Relaxed structures from a DFT study of Cd on Zn's site at the threading screw (c-type) dislocation in ZnO (P63mc)

They can include metastable forms and reference structures, such as a clean host or a free molecule. Learned potentials proposed many of the starting structures, and made any amorphous part.

The defect in the dipole's cell (CdO336Zn335, charge +2), relaxed in r2SCAN:
672
Lattice="17.7143 -19.567 2.6031 20.9673 19.567 -2.603 0 0 10.4225" pbc="T T T"
O 27.652 12.121 -1.491
O 18.034 12.13 -1.359
O 24.447 12.135 -1.291
O 16.41 14.926 -1.294
O 21.231 12.136 -1.245
O 19.604 14.97 -1.108
O 22.836 14.956 -1.081
Zn 14.752 10.245 -1.037
Zn 27.703 10.245 -0.916
Zn 16.392 7.485 -0.848
Zn 26.078 7.454 -0.783
Zn 18.003 10.243 -0.773
Zn 16.368 13 -0.809
O 21.198 17.764 -0.799
Zn 19.607 7.443 -0.668
Zn 21.229 10.249 -0.666
Zn 24.466 10.253 -0.715
Zn 26.096 13.045 -0.702
Zn 17.983 4.656 -0.585
Zn 22.843 7.454 -0.646
Zn 22.852 13.047 -0.58
Zn 19.612 13.052 -0.612
Zn 21.218 4.66 -0.487
Zn 24.456 4.664 -0.55
Zn 17.969 15.838 -0.463
Zn 21.229 15.834 -0.368
Zn 19.604 1.883 -0.243
Zn 22.828 1.882 -0.23
O 35.66 1.877 -0.227
O 5.138 4.662 -0.107
Zn 24.372 -0.888 0.143
Zn 1.895 0.901 0.114
Zn 5.126 0.893 0.1
O 8.31 4.787 0.087
Zn 14.578 -0.886 0.172
Zn 27.492 -0.799 0.245
Zn 8.32 0.85 0.187
Zn 37.343 0.894 0.178
O 32.395 1.87 0.211
O 9.77 2.137 0.169
O 34.087 4.668 0.239
O 29.006 -2.072 0.36
Zn 34.118 0.844 0.355
O 9.999 7.479 0.429
Zn 16.333 -3.663 0.509
Zn 6.74 3.67 0.501
Zn 26.01 -3.673 0.615
O 11.651 4.66 0.604
O 11.601 10.29 0.598
Zn 30.732 -1.436 0.701
Zn 11.539 1.546 0.748
O 30.837 4.634 0.71
O 30.904 -4.625 0.812
Zn 13.121 -3.586 0.847
O 13.216 7.482 0.797
Zn 9.833 3.929 0.926
Zn 8.289 6.587 0.862
O 29.251 7.442 0.912
O 14.811 10.285 0.944
Zn 27.594 -6.564 1.002
Zn 32.569 3.752 1.001
O 8.278 -4.615 1.085
O 29.227 1.826 1.104
O 13.445 2.001 1.073
O 14.835 4.704 1.136
O 16.427 7.476 1.13
O 27.637 10.24 1.063
Zn 11.564 -6.497 1.236
Zn 29.107 -3.886 1.151
O 9.955 -1.712 1.2
O 27.619 4.645 1.176
Zn 11.541 6.532 1.225
O 26.026 7.446 1.195
O 18.025 10.276 1.203
O 16.411 13.086 1.166
O 32.477 -1.873 1.313
Zn 31.009 1.25 1.32
O 19.614 7.438 1.311
O 22.823 7.447 1.334
O 21.222 10.272 1.312
O 24.43 10.274 1.264
O 26.04 13.09 1.28
Zn 9.955 -9.321 1.379
Zn 30.846 -6.53 1.395
O 5.098 -4.615 1.409
O 17.992 4.613 1.395
O 24.427 4.627 1.433
Zn 30.925 6.516 1.351
Zn 13.136 9.342 1.409
O 19.619 13.104 1.366
O 22.827 13.09 1.398
Zn 9.972 -3.688 1.502
O 21.211 4.618 1.493
Zn 29.308 9.32 1.536
O 18 15.925 1.516
Zn 8.352 -6.509 1.61
O 6.709 -1.81 1.579
O 26.05 1.843 1.642
Zn 29.3 3.762 1.584
Zn 14.737 12.126 1.602
O 21.217 15.898 1.61
O 16.35 1.771 1.655
O 19.587 1.807 1.738
Zn 13.148 3.83 1.653
Zn 27.688 6.549 1.712
Zn 14.754 6.589 1.66
Zn 16.368 9.345 1.723
Zn 27.669 12.084 1.748
Zn 32.429 -3.797 1.772
O 3.489 -1.808 1.753
O 35.617 -1.772 1.793
O 22.829 1.811 1.751
Zn 26.063 9.321 1.803
Zn 17.971 6.517 1.905
Zn 19.603 9.314 1.902
Zn 22.836 9.326 1.932
Zn 17.995 12.116 1.872
Zn 24.457 12.125 1.942
Zn 16.375 14.886 1.893
Zn 6.762 -3.739 2.004
Zn 16.331 3.722 1.99
Zn 21.213 6.523 2.007
Zn 24.447 6.533 1.95
Zn 21.22 12.12 1.986
O 17.911 -0.993 2.073
O 21.179 -0.978 2.071
O 24.421 -0.977 2.124
O 1.879 0.977 2.096
O 5.141 0.985 2.088
Zn 26.066 3.772 2.054
Zn 19.599 14.916 2.128
Zn 22.841 14.91 2.15
Zn 3.512 -3.734 2.184
O 14.55 -1.049 2.205
O 27.541 -0.88 2.194
O 8.364 1.016 2.188
O 37.299 0.98 2.16
Zn 19.577 3.733 2.172
Zn 22.823 3.737 2.186
Zn 8.262 -0.921 2.272
Zn 11.058 -0.635 2.254
Zn 14.627 0.958 2.277
Zn 27.688 1.033 2.265
O 34.006 0.996 2.349
O 19.601 -14.911 2.447
O 19.572 -3.756 2.361
O 22.831 -3.751 2.399
Zn 5.126 -0.956 2.445
Zn 17.953 0.945 2.445
Zn 21.22 17.695 2.424
O 16.316 -3.757 2.487
Zn 1.882 -0.953 2.508
Zn 33.914 -0.989 2.455
Zn 37.291 -0.959 2.529
Zn 21.198 0.951 2.48
Zn 24.448 0.964 2.464
O 6.761 3.762 2.491
O 16.344 -14.914 2.555
O 17.976 -12.13 2.635
O 21.222 -12.114 2.604
O 19.595 -9.325 2.638
O 17.965 -6.533 2.603
O 21.209 -6.527 2.559
O 26.098 -3.716 2.604
O 24.438 -12.06 2.728
O 22.83 -9.297 2.681
O 24.467 -6.515 2.682
O 30.944 -0.227 2.736
O 11.55 1.125 2.692
O 14.736 -12.115 2.82
O 16.358 -9.342 2.75
O 14.723 -6.578 2.805
O 13.073 -3.801 2.835
Zn 16.277 -1.809 2.838
Zn 19.543 -1.833 2.791
Zn 22.781 -1.829 2.825
Zn 3.517 1.83 2.814
O 8.356 6.581 2.838
O 26.088 -9.296 2.885
Zn 6.73 1.83 2.913
O 9.957 3.858 2.877
Zn 18.003 -15.879 3.032
Zn 21.228 -15.883 2.999
O 13.107 -9.327 3.015
O 27.703 -6.482 2.982
Zn 26.003 -1.78 2.978
Zn 35.728 1.802 2.985
O 32.467 3.747 2.984
O 11.488 -12.128 3.14
Zn 17.964 -4.625 3.112
Zn 21.187 -4.626 3.065
O 29.343 -3.706 3.111
Zn 5.116 4.641 3.113
Zn 14.791 -15.89 3.223
Zn 19.614 -13.078 3.188
Zn 22.827 -13.075 3.233
Zn 19.594 -7.443 3.226
O 11.491 -6.514 3.216
Zn 24.422 -4.613 3.173
Zn 9.826 1.927 3.216
O 11.604 6.509 3.207
Zn 16.392 -13.075 3.297
Zn 18.002 -10.27 3.301
Zn 21.213 -10.257 3.267
Zn 16.393 -7.459 3.343
Zn 22.81 -7.421 3.267
Zn 14.769 -4.676 3.305
O 30.857 6.479 3.334
Zn 24.414 -10.216 3.397
O 9.889 -9.32 3.358
O 30.934 -6.462 3.379
Zn 13.186 -1.938 3.397
Cd 29.267 -1.562 3.396
O 30.808 1.125 3.43
Zn 8.263 4.692 3.392
Zn 34.177 4.664 3.45
O 13.206 9.311 3.388
Zn 14.781 -10.25 3.487
Zn 26.026 -7.424 3.475
Zn 27.609 -4.6 3.53
O 9.764 -3.839 3.471
Zn 32.691 1.89 3.487
O 29.251 9.294 3.517
Zn 13.181 -13.041 3.557
Zn 13.168 -7.45 3.639
O 8.252 -6.551 3.591
O 13.145 3.592 3.621
O 29.223 3.697 3.582
O 14.791 6.468 3.634
Zn 9.929 7.46 3.647
O 14.819 12.127 3.578
Zn 27.645 -10.228 3.663
O 27.639 6.498 3.692
O 16.412 9.296 3.7
O 27.634 12.099 3.727
Zn 11.561 -10.257 3.796
Zn 29.244 -7.417 3.805
Zn 11.542 -4.624 3.807
O 32.526 -3.602 3.767
O 26.035 9.301 3.781
Zn 11.539 10.27 3.831
O 18.035 12.114 3.847
Zn 11.481 4.649 3.857
Zn 30.942 4.627 3.938
O 18.006 6.467 3.883
O 24.441 6.463 3.929
O 19.63 9.289 3.879
O 22.838 9.298 3.91
O 24.446 12.135 3.92
O 16.442 14.94 3.868
Zn 9.952 -7.455 4.006
Zn 30.83 -4.636 4.041
O 6.679 -3.647 3.994
O 11.342 -1.376 3.963
O 16.376 3.648 3.968
O 26.061 3.623 4.039
O 21.228 6.476 3.984
Zn 13.125 7.447 4.045
O 21.234 12.126 3.966
O 19.601 3.674 4.149
Zn 29.314 7.441 4.138
O 19.621 14.952 4.108
O 22.846 14.953 4.13
O 3.465 -3.672 4.163
O 22.831 3.665 4.164
Zn 14.752 10.241 4.18
Zn 9.554 -2.142 4.34
O 8.178 -0.788 4.253
O 27.654 0.72 4.318
O 14.618 0.839 4.276
Zn 12.78 1.731 4.338
Zn 14.692 4.613 4.328
Zn 27.692 10.226 4.305
Zn 8.275 -4.762 4.369
O 5.06 -0.874 4.424
O 17.943 0.889 4.422
O 24.447 0.867 4.446
Zn 29.098 1.961 4.367
Zn 27.671 4.69 4.405
Zn 16.353 7.431 4.359
Zn 26.064 7.454 4.432
Zn 17.989 10.225 4.432
Zn 16.382 13.019 4.385
O 21.229 17.76 4.406
O 1.853 -0.884 4.487
O 37.307 -0.869 4.51
O 34.038 -0.825 4.467
O 21.205 0.891 4.459
Zn 19.593 7.43 4.54
Zn 21.224 10.238 4.544
Zn 24.459 10.254 4.497
Zn 26.091 13.053 4.511
Zn 5.108 -4.652 4.634
Zn 17.942 4.636 4.628
Zn 22.839 7.441 4.566
Zn 19.612 13.035 4.6
Zn 22.85 13.044 4.632
Zn 21.207 4.648 4.722
Zn 24.459 4.637 4.664
Zn 17.989 15.825 4.747
O 16.348 -1.878 4.826
O 19.596 -1.876 4.772
O 22.869 -1.879 4.806
O 3.524 1.878 4.796
Zn 16.244 1.855 4.785
Zn 21.239 15.832 4.839
Zn 32.608 -2.049 4.857
Zn 6.681 -1.869 4.903
Zn 26.086 1.827 4.884
O 6.823 1.868 4.898
O 17.974 -15.818 5.012
O 21.227 -15.815 4.98
O 21.223 -4.648 5.045
Zn 3.479 -1.877 4.99
O 26.208 -1.863 4.974
Zn 35.694 -1.862 4.96
Zn 19.559 1.872 4.957
Zn 22.823 1.868 4.978
O 35.651 1.872 4.972
O 17.963 -4.652 5.091
O 10.15 1.888 5.147
O 5.161 4.649 5.096
O 14.724 -15.833 5.202
O 19.605 -13.036 5.167
O 22.847 -13.019 5.214
O 21.225 -10.23 5.247
O 19.597 -7.442 5.205
O 22.852 -7.422 5.247
O 24.503 -4.636 5.157
O 16.352 -13.041 5.277
O 17.987 -10.259 5.279
O 16.378 -7.49 5.32
O 14.785 -4.776 5.285
Zn 17.973 -0.89 5.295
Zn 21.216 -0.902 5.297
Zn 24.48 -0.902 5.341
Zn 1.903 0.906 5.325
Zn 5.161 0.896 5.316
O 24.467 -10.203 5.373
O 13.322 -2.127 5.371
Zn 14.776 -0.846 5.389
Zn 8.5 0.889 5.393
Zn 37.339 0.902 5.396
O 32.484 2.012 5.443
O 8.416 4.66 5.361
O 34.112 4.714 5.429
Zn 17.991 -17.738 5.452
O 13.118 -13.028 5.534
O 14.731 -10.244 5.466
O 26.114 -7.411 5.452
O 27.805 -4.58 5.503
O 27.71 -10.228 5.64
O 13.098 -7.464 5.622
Zn 19.592 -3.678 5.592
Zn 22.83 -3.686 5.625
Zn 27.813 -0.937 5.601
Zn 34.112 0.857 5.597
O 10.01 7.457 5.626
Zn 19.615 -14.936 5.678
Zn 16.359 -3.663 5.699
O 29.73 -1.647 5.687
Zn 6.755 3.666 5.731
Zn 16.396 -14.938 5.786
Zn 21.216 -12.112 5.835
O 11.496 -10.269 5.776
O 29.341 -7.425 5.784
Zn 17.991 -6.481 5.829
Zn 21.207 -6.479 5.792
O 11.441 -4.649 5.805
Zn 26.069 -3.675 5.825
O 11.639 4.652 5.829
O 11.6 10.259 5.809
Zn 18.006 -12.132 5.868
Zn 19.604 -9.298 5.87
Zn 22.814 -9.28 5.916
Zn 24.438 -6.474 5.914
O 30.825 4.622 5.934
Zn 24.409 -12.081 5.972
Zn 16.404 -9.333 5.988
O 9.877 -7.469 5.989
O 30.999 -4.615 6.014
Zn 11.551 -1.536 5.953
O 13.206 7.453 6.021
Zn 14.796 -12.113 6.051
Zn 26.045 -9.282 6.11
Zn 14.809 -6.576 6.058
Zn 13.261 -3.921 6.124
Zn 9.966 3.591 6.068
Zn 8.339 6.498 6.056
O 29.244 7.456 6.12
Zn 13.167 -9.325 6.246
Zn 27.671 -6.458 6.191
O 14.81 10.261 6.156
O 8.258 -4.696 6.344
Zn 29.334 -3.579 6.267
O 9.643 -1.994 6.284
O 29.041 1.962 6.335
Zn 32.621 3.86 6.279
O 14.813 4.619 6.3
O 16.411 7.444 6.335
O 27.652 10.28 6.284
Zn 11.568 -12.13 6.375
Zn 11.553 -6.522 6.42
Zn 30.907 1.643 6.363
O 13.136 1.72 6.406
O 27.582 4.695 6.384
O 26.02 7.474 6.409
O 18.033 10.236 6.408
O 16.453 13.012 6.361
Zn 11.527 6.499 6.462
O 19.619 7.428 6.519
O 22.829 7.444 6.545
O 21.231 10.266 6.523
O 24.435 10.286 6.475
O 26.058 13.106 6.491
Zn 9.956 -9.332 6.589
Zn 30.857 -6.503 6.63
O 5.1 -4.607 6.614
O 17.992 4.617 6.611
O 24.432 4.616 6.642
Zn 30.918 6.529 6.553
Zn 13.139 9.317 6.618
O 19.633 13.086 6.579
O 22.841 13.092 6.61
Zn 13.119 3.695 6.717
O 21.217 4.616 6.702
Zn 29.313 9.335 6.749
O 18.025 15.904 6.734
O 32.56 -1.78 6.755
O 16.378 1.814 6.782
Zn 14.742 6.511 6.833
Zn 14.75 12.111 6.793
O 21.241 15.894 6.818
Zn 8.34 -6.582 6.86
Zn 9.946 -3.822 6.859
O 6.741 -1.766 6.876
O 35.721 -1.796 6.949
O 19.593 1.812 6.939
O 26.064 1.775 6.87
Zn 29.246 3.866 6.889
Zn 27.675 6.587 6.942
Zn 16.366 9.314 6.924
Zn 32.476 -3.805 7.031
O 3.503 -1.803 6.972
O 22.834 1.806 6.96
Zn 26.075 9.351 7.017
Zn 17.972 6.521 7.112
Zn 19.618 9.3 7.113
Zn 22.849 9.324 7.14
Zn 18.025 12.068 7.085
Zn 6.763 -3.717 7.205
Zn 16.331 3.742 7.211
Zn 26.068 3.729 7.241
Zn 21.22 6.519 7.215
Zn 24.455 6.526 7.155
Zn 21.24 12.114 7.197
Zn 24.478 12.137 7.152
Zn 16.463 14.778 7.156
O 17.948 -0.982 7.282
O 21.205 -0.978 7.278
O 24.461 -0.992 7.318
Zn 30.896 -0.9 7.294
O 1.895 0.981 7.308
O 5.17 0.997 7.3
Zn 19.633 14.9 7.333
O 17.965 -17.685 7.434
Zn 3.518 -3.731 7.402
O 14.729 -1.01 7.389
O 37.308 0.983 7.379
O 8.532 1.053 7.428
Zn 19.581 3.736 7.374
Zn 22.827 3.732 7.396
Zn 22.869 14.913 7.36
Zn 8.468 -0.955 7.496
Zn 12.026 0.649 7.46
Zn 14.825 0.927 7.476
Zn 27.679 0.927 7.533
O 19.587 -3.752 7.573
O 22.838 -3.761 7.604
O 27.761 -1.076 7.58
Zn 17.962 0.958 7.64
O 34.051 1.018 7.571
Zn 21.264 17.685 7.643
O 19.61 -14.915 7.658
O 16.335 -3.757 7.69
Zn 1.9 -0.948 7.724
Zn 5.141 -0.941 7.671
Zn 34.157 -0.932 7.691
Zn 24.436 0.947 7.687
Zn 21.198 0.952 7.687
O 6.773 3.76 7.711
O 16.35 -14.914 7.766
O 17.982 -12.132 7.847
O 21.232 -12.126 7.815
O 19.599 -9.332 7.849
O 17.972 -6.538 7.81
O 21.213 -6.536 7.77
O 26.078 -3.783 7.799
Zn 37.346 -0.956 7.753
O 24.472 -12.118 7.947
O 22.839 -9.324 7.893
O 24.456 -6.54 7.891
O 11.543 -1.114 7.894
O 14.748 -12.099 8.029
O 16.365 -9.338 7.965
O 14.743 -6.569 8.035
Zn 19.572 -1.828 8.005
Zn 22.803 -1.838 8.027
Zn 3.539 1.837 8.019
O 8.366 6.581 8.031
O 26.082 -9.335 8.086
O 13.137 -3.851 8.076
Zn 16.361 -1.825 8.112
Zn 6.807 1.813 8.062
O 10.015 3.806 8.056
Zn 18.008 -15.877 8.245
Zn 21.24 -15.883 8.209
O 13.108 -9.322 8.225
O 27.689 -6.57 8.163
O 29.301 -3.833 8.241
Zn 26.003 -1.852 8.151
O 30.819 0.989 8.158
Zn 35.747 1.834 8.211
O 32.479 3.711 8.239
Zn 17.983 -4.631 8.313
Zn 21.196 -4.633 8.277
Zn 5.127 4.628 8.335
Zn 14.789 -15.888 8.421
Zn 19.619 -13.082 8.401
Zn 22.835 -13.09 8.448
O 11.49 -12.12 8.356
Zn 19.599 -7.449 8.437
O 11.491 -6.498 8.403
Zn 24.405 -4.643 8.402
Zn 13.266 -1.919 8.413
O 11.6 6.518 8.442
Zn 16.395 -13.074 8.509
Zn 18.007 -10.274 8.516
Zn 21.214 -10.268 8.48
Zn 22.806 -7.447 8.479
Zn 8.32 4.679 8.529
O 30.856 6.473 8.532
Zn 24.422 -10.263 8.601
O 9.891 -9.297 8.57
Zn 16.409 -7.464 8.57
O 30.92 -6.5 8.607
Zn 14.832 -4.68 8.591
Zn 32.556 1.777 8.634
Zn 9.899 1.942 8.616
O 13.204 9.323 8.599
Zn 14.785 -10.238 8.703
Zn 26.011 -7.467 8.674
Zn 27.586 -4.698 8.686
O 13.323 3.844 8.686
Zn 34.182 4.644 8.686
O 29.256 9.292 8.727
Zn 13.198 -13.01 8.779
Zn 13.167 -7.442 8.84
O 8.305 -6.458 8.835
O 9.949 -3.58 8.828
Zn 29.059 -2.003 8.794
O 14.84 6.556 8.814
O 14.814 12.129 8.776
Zn 27.642 -10.257 8.871
O 29.248 3.647 8.851
O 27.652 6.481 8.918
Zn 9.922 7.45 8.868
O 16.427 9.333 8.904
Zn 11.56 -10.245 9.011
Zn 29.236 -7.449 9.023
O 32.625 -3.873 8.972
Zn 11.546 4.628 9.029
O 26.046 9.306 8.993
Zn 11.528 10.249 9.04
Zn 11.613 -4.638 9.059
Zn 30.952 4.622 9.148
O 18.021 6.483 9.095
O 24.442 6.484 9.134
O 19.635 9.3 9.092
O 22.84 9.309 9.119
Zn 9.971 -7.436 9.239
Zn 30.819 -4.646 9.245
O 6.718 -3.641 9.183
O 30.971 -1.46 9.16
O 11.742 1.377 9.176
O 16.409 3.651 9.201
O 26.043 3.668 9.221
O 21.235 6.484 9.194
Zn 13.139 7.456 9.237
O 3.497 -3.672 9.38
O 19.622 3.677 9.354
O 22.835 3.676 9.375
Zn 29.322 7.439 9.354
Zn 8.406 -4.604 9.535
O 8.48 -0.834 9.495
O 14.904 0.792 9.458
O 27.654 0.843 9.518
Zn 29.382 1.783 9.462
Zn 6.746 -7.426 9.558
Zn 10.327 -1.721 9.553
O 5.153 -0.885 9.649
O 18.022 0.877 9.62
Zn 13.53 2.145 9.551
Zn 27.695 4.653 9.618
Zn 14.815 4.765 9.584
Zn 32.757 -2.111 9.703
O 1.896 -0.893 9.704
O 37.347 -0.887 9.734
O 34.189 -0.837 9.68
O 21.225 0.889 9.666
O 24.449 0.881 9.665
Zn 5.158 -4.634 9.848
O 19.544 -1.879 9.986
O 22.793 -1.887 10.006
Zn 6.855 -1.85 10.004
O 3.504 1.881 10.001
O 16.254 -1.866 10.096
O 26.001 -1.908 10.119
O 6.747 1.884 10.051
Zn 16.404 1.872 10.105
Zn 26.072 1.905 10.077
O 17.979 -15.812 10.224
O 21.233 -15.809 10.188
Zn 3.545 -1.873 10.193
Zn 35.762 -1.906 10.239
O 21.189 -4.653 10.256
O 17.924 -4.648 10.296
O 12.924 -1.886 10.344
O 14.732 -15.815 10.401
O 19.597 -13.03 10.379
O 22.839 -13.032 10.427
O 19.573 -7.44 10.416
O 24.445 -4.658 10.381
O 16.35 -13.032 10.487
O 17.967 -10.242 10.493
O 21.208 -10.235 10.458
O 16.332 -7.449 10.545
O 22.822 -7.436 10.457
Zn 17.916 -0.892 10.512
Zn 21.161 -0.899 10.511
O 24.442 -10.229 10.578
O 14.67 -4.656 10.561
Zn 18.006 -17.731 10.66
O 14.721 -10.241 10.681
O 26.051 -7.474 10.654
O 27.632 -4.74 10.67
O 13.116 -13.044 10.755
O 13.08 -7.456 10.82
Zn 19.562 -3.681 10.803
Zn 22.792 -3.685 10.841
Zn 19.621 -14.931 10.89
O 27.696 -10.24 10.853
Zn 16.402 -14.928 10.996
Zn 21.214 -12.116 11.048
O 11.493 -10.267 10.988
O 29.307 -7.444 11.007
Zn 17.971 -6.475 11.047
Zn 21.187 -6.482 11.003
O 11.447 -4.649 11.031
Zn 18.001 -12.119 11.079
Zn 19.594 -9.296 11.083
Zn 22.803 -9.292 11.125
Zn 24.409 -6.492 11.123
Zn 24.411 -12.107 11.172
Zn 16.383 -9.304 11.198
O 9.887 -7.454 11.215
Zn 14.79 -12.111 11.266
Zn 26.017 -9.329 11.327
Zn 14.751 -6.494 11.254
Zn 13.161 -9.309 11.458
Zn 11.565 -12.13 11.582
O 17.964 -17.687 12.641
